Calculated properties

Compound; Symmetry; Case; Method; Remark; Result
MgZn7S4Se4; P1; neutral Zn vacancy (site 4 of 7), 32-atom cell; r²SCAN+D3(BJ); doubtful: the moment doesn't fit the electron count, so bands are partly filled on this k-mesh; "theoretical max. energy gap near EF 2.086 eV; theoretical electronic gap between occupied and empty levels 0.000 eV"
Ca3Mg4Y2 (0001); No. 164; 10.2 Å thin film; HSE06; -; theoretical bandgap energy 0.00 eV
MgHfAs2 (10-10); No. 166; 6.6 Å thin film; r2SCAN; -; WF 4.85 eV
TaNO; No. 12; germanium replacing tantalum (next to 3 N and 3 O), on 1 of 12 sublattice sites; LDA; -; "total magnetic moment per cell 1 μB; largest on-site spin moment 0.551 μB"